With DFT-HSE06, we obtain for a Ge dangling bond (backed by three Ge) near the interface of HfO2 on Ge(001) (0.7 Å into the Ge from interface 2, the lower (001) face of Ge against HfO2, total charge 0, reaction: among the atoms of Ge• + HCl, a step that breaks Ge-Ge, Hf-O and O-H and forms Ge-H and Hf-Cl) (remark: one path at one site in one model; an end point may not be fully relaxed; not checked against measurements) an initial-state energy relative to the isolated neutral dangling bond and gas-phase HCl of -1.30 eV.